Task: estimate the r²SCAN result for Sr2LuSbO6 [#12].
Answer: volume 14 Å³ per atom

Task: estimate the G₀W₀@r²SCAN result for GaTi2VO8 [#63].
Answer: computed band gap by G0W0 2.96 eV

Task: estimate the GGA-PBE result for Pa3O4N2Br [#160] (no spin).
Answer: computed band gap 1.7 eV

Q: What does r²SCAN give for C: diamond with 1 Si added and 2 C removed, structure ed5408?
A: The energy from the start is -5.23 eV.

Task: estimate the r²SCAN+rVV10 result for Cd(OH)2·2H2O [#12].
Answer: computed least direct gap 3.59 eV

Q: What does r²SCAN+rVV10 give for Ba2Sb [I4/mmm]?
A: The volume is 43 Å³ per atom.

Q: What does r²SCAN give for an interstitial hydrogen atom in ScW2B6 [#191]?
A: The binding energy of one added H atom is -2.22 eV, the volume that one added H atom takes up is 3.9 Å³ and the change of the cell's net moment with one H atom added is 0.00 μB.

Q: What does r²SCAN+rVV10 give for the RbCaAs (001) surface [#129]?
A: The ionization energy is 2.4 eV.